With DFT-r2SCAN, we obtain for CuAu4Zn3 [No. 139] an average net Bader charge per Cu atom of 0.34 e, an average net Bader charge per Au atom of -0.56 e and an average net Bader charge per Zn atom of 0.64 e.
Calculations on K2LiTiP2 [No. 72] with DFT-r2SCAN yield an average net Bader charge per K atom of 0.75 e, an average net Bader charge per Li atom of 0.87 e, an average net Bader charge per Ti atom of 1.41 e and an average net Bader charge per P atom of -1.89 e.
With DFT-r2SCAN, we obtain for CsRhCdH6 [No. 149] an average net Bader charge per Cs atom of 0.84 e, an average net Bader charge per Rh atom of 0.18 e, an average net Bader charge per Cd atom of 0.87 e and an average net Bader charge per H atom of -0.32 e.
Calculations on Cu14AuAs [Amm2] with DFT-r2SCAN yield an average net Bader charge per Cu atom of 0.05 e, an average net Bader charge per Au atom of -0.55 e and an average net Bader charge per As atom of -0.22 e.
Calculations on Y5Rh2Ga [No. 140] with DFT-r2SCAN yield an average net Bader charge per Y atom of 1.39 e, an average net Bader charge per Rh atom of -2.30 e and an average net Bader charge per Ga atom of -2.31 e.
Calculations on La3Ta2N5S2 [No. 139] with DFT-r2SCAN yield an average net Bader charge per La atom of 1.96 e, an average net Bader charge per Ta atom of 2.59 e, an average net Bader charge per N atom of -1.70 e and an average net Bader charge per S atom of -1.30 e.
With DFT-r2SCAN, we obtain for Y3Zn3Si2 [No. 63] an average net Bader charge per Y atom of 1.65 e, an average net Bader charge per Zn atom of -0.77 e and an average net Bader charge per Si atom of -1.33 e.
With DFT-r2SCAN, we obtain for Sr3ZnIn [Cmcm] an average net Bader charge per Sr atom of 1.13 e, an average net Bader charge per Zn atom of -1.42 e and an average net Bader charge per In atom of -1.97 e.
With DFT-r2SCAN, we obtain for CaSbO2I [No. 63] an average net Bader charge per Ca atom of 1.61 e, an average net Bader charge per Sb atom of 1.87 e, an average net Bader charge per O atom of -1.36 e and an average net Bader charge per I atom of -0.75 e.
Calculations on C8H14K2O12 [No. 14] with r2SCAN+rVV10 yield an average net Bader charge per K atom of 0.89 e, an average net Bader charge per H atom of 0.47 e, an average net Bader charge per C atom of 0.86 e and an average net Bader charge per O atom of -1.27 e.
With DFT-r2SCAN, we obtain for CuAu6Zn2 [No. 12] an average net Bader charge per Cu atom of 0.34 e, an average net Bader charge per Au atom of -0.28 e and an average net Bader charge per Zn atom of 0.69 e.
Calculations on Sr3PdAu3 [No. 12] with DFT-r2SCAN yield an average net Bader charge per Sr atom of 1.39 e, an average net Bader charge per Pd atom of -0.77 e and an average net Bader charge per Au atom of -1.14 e.